Computed values

[r²SCAN+rVV10] one Na atom on free-standing graphene with a six-atom hole (one ring) whose 6 rim atoms are replaced by O, where it lands (remark: the spin state depends on the k-mesh): Hirshfeld magnetic moment of Na = 0.00 Bohr magnetons, M_tot = 0.65 Bohr magnetons
[harmonic transition-state theory on RPBE//rev-vdW-DF2] the reaction cod* + O* → cyclo[CH2CH2CHCHCH2CHCHCH]* + OH* on Rh(111), cod: 1,5-cyclooctadiene: log10 of the forward reaction rate per site in s⁻¹ at unit coverages and 200 °C = 1.9, log10 of the forward reaction rate per site in s⁻¹ at unit coverages and 300 °C = 3.9, log10 of the forward reaction rate per site in s⁻¹ at unit coverages and 400 °C = 5.3, log10 k_b (s⁻¹ per site, unit coverages) at 300 °C = 2.0
[rev-vdW-DF2] decomposition TiHI3* → TiI3* + H* over Al-terminated γ-TiAl(110) (remark: this method puts whole depositions too far uphill): reaction energy with each species adsorbed separately = -0.09 eV
[HSE] beta-Ga2O3, B-for-Ga substitution (B(Ga)), 4i Wyckoff site, 4 O neighbours, mean distance 1.85 Å: zero-phonon line for electron capture in charge state +1 = 3.34 eV, Franck–Condon relaxation energy on electron trapping by the +1 charge state = 1.98 eV, mean phonon energy of the q → q − 1 electron-capture transition with q = +1 = 47 meV, lower bound to the Huang-Rhys S factor for electron capture at a centre in charge state +1 = 42.2, classical nonradiative multiphonon (NMP) barrier for electron capture in charge state +1 = 0.23 eV, peak photon energy emitted if electron capture by the +1 charge state is radiative = 1.36 eV